Simulation summary

At the PET-OMat-S+D3(BJ) (machine-learned potential) level, substitutional Se on the Cl site in a sheet of Li2HfCl6 (1 in 24) shows a substitutional energy of 3.14 eV.
According to r2SCAN+rVV10, substitutional Ti on the vanadium site in VTa4NbC6 (No. 156) (1 in 4) has a substitutional energy of -1.31 eV.
At the DFT-r2SCAN level, substitutional Pt on the Sn site in kesterite-type Cu2ZnSnSe4 (1 in 5) shows a substitutional energy of 1.74 eV.
According to DFT-PBEsol, substitutional Si on the As site (5-fold site) in La2Pd4GeAs3 (No. 21) (1 in 9) has a substitutional energy of -0.02 eV.
According to r2SCAN+SOC, substitutional Cd on the Bi site (next to 1 Bi and 3 Pd) in PtPd3Bi8 (No. 148) (1 in 16) (remark: doubtful: it includes the strain energy of another functional's geometry) has a substitutional energy of 0.34 eV.
At the revTPSS level, Cd substituting for Sc in Sc2InAlN4 (Cmmm) (1 in 8) (remark: doubtful: it includes the strain energy of another functional's geometry) shows a substitutional energy of 6.43 eV.
According to DFT-r2SCAN, substitutional Br on the Te site in Ga2S2Te (No. 109) (1 in 6) has a substitutional energy of 0.67 eV.
According to DFT-PBEsol, substitutional S on the I site (site 2 of 2) in EuLaI4 (No. 15) (1 in 16) has a substitutional energy of -1.03 eV.
At the BEEF-vdW level, substitutional Zn on the Tl site in BaTl2S2 (No. 166) (1 in 14) (remark: doubtful: it includes the strain energy of another functional's geometry) shows a substitutional energy of 1.11 eV.
According to DFT-HSE06, substitutional Cu on the Mg site in chalcopyrite MgSnSb2 (1 in 10) has a substitutional energy of 1.41 eV.
At the DFT-PBEsol level, substitutional Sc on the Y site (6-fold site) in YNi3Ga2 (No. 191) (1 in 6) shows a substitutional energy of 0.14 eV.
According to DFT-r2SCAN, Ta substituting for Ca in CaGe2O5 (P-1) (1 in 4) has a substitutional energy of 5.08 eV.
At the DFT-PBEsol level, Nb substituting for La in T′-La2CuO4 (I4/mmm) (1 in 10) shows a substitutional energy of 0.57 eV.
According to DFT-r2SCAN, substitutional Au on the Ru site (site 1 of 2) in Ru4RhAl5 (No. 123) (1 in 16) has a substitutional energy of 0.06 eV.
According to r2SCAN+D3(BJ)-ATM, substitutional Bi on the Ag site in 3R-AgInO2 (1 in 7) has a substitutional energy of 0.43 eV.
According to DFT-HSE06, substitutional Pd on the Ir site in La2Ir3Ga (No. 166) (1 in 12) has a substitutional energy of -0.26 eV.
According to DFT-PBEsol, substitutional Zn on the Al site (15-fold site) in Nb3CrAl2C2 (No. 156) (1 in 8) has a substitutional energy of 0.54 eV.
At the HSE06+D3(BJ) level, P substituting for Se (next to 1 Bi and 2 Sb) in Bi3Sb3Se2Te7 (Cm) (1 in 6) shows a substitutional energy of 1.30 eV.
According to DFT-PBEsol, Re substituting for Si in cubic CaSiO3 perovskite (Pm-3m) (1 in 8) has a substitutional energy of 5.96 eV.
According to DFT (LDA), V substituting for Co in B20 CoSi (P213) (1 in 16) (remark: doubtful: it includes the strain energy of another functional's geometry) has a substitutional energy of 1.91 eV.
According to DFT-PBEsol, substitutional Ir on the Rh site in Mn3Rh2Se8 (No. 12) (1 in 4) (remark: not the ground state) has a substitutional energy of 0.58 eV.
At the DFT-r2SCAN level, substitutional S on the P site (site 2 of 5) in B6P5As (No. 8) (1 in 10) shows a substitutional energy of 1.91 eV.
According to SevenNet-0 (machine-learned potential), substitutional C on the N site (site 1 of 3) in HfTi5N5 (No. 2) (1 in 15) has a substitutional energy of 1.78 eV.
At the AM05 level, substitutional Se on the S site (site 2 of 3) in K3HWOS4 (No. 31) (1 in 16) (remark: doubtful: it includes the strain energy of another functional's geometry) shows a substitutional energy of 0.26 eV.